WMgO4 [P63mc, no. 186] by PBE => net magnetic moment μ 0.00 μ_B/atom
Ga2Y [P6/mmm, no. 191] by PBE => bulk modulus B 74 GPa
MgNiF6 [R-3] by r2SCAN => calculated direct gap E_g^dir 2.13 eV
antiferroelectric KCN by r2SCAN => density 1.60 g/cm^3, cohesive energy per atom 4.79 eV/atom [expt.: KCN (Fm-3m): density = 1.553 g/cm³]
RuLi3O4 [P2/c, no. 13] by r2SCAN => net magnetic moment μ 0.00 μ_B/atom
Fe3Zn2O8 [R-3m, no. 166] by r2SCAN+U => largest atomic magnetic moment 3.41 μB, saturation magnetization 0.99 T, energy of the lowest non-ferromagnetic order relative to the ferromagnetic state 5 meV per magnetic atom
MoLi2NaF6 [R3, no. 146] by r2SCAN+U => density 3.58 g/cm^3, decomposition energy (negative if stable) 28 meV per atom
IrSmSr [Pnma, no. 62] by r2SCAN => formation energy -0.51 eV/atom